Ir1 Mg1 Pt1 Ti1 (space group No. 119), 193Ir Mössbauer spectrum / DFT-r2SCAN / quadrupole splitting ΔEQ of Ir 1.34 mm/s / principal EFG component Vzz at the Ir site 8.70 ×10²¹ V/m² / iridium electric field gradient (EFG) asymmetry parameter 0.00
Ga1 Ir2 Sb1 Ta2 (space group No. 122), 193Ir Mössbauer spectrum / DFT-r2SCAN / quadrupole splitting ΔEQ of Ir -1.99 mm/s / principal EFG component Vzz at the Ir site -11.4 ×10²¹ V/m² / iridium electric field gradient (EFG) asymmetry parameter 0.90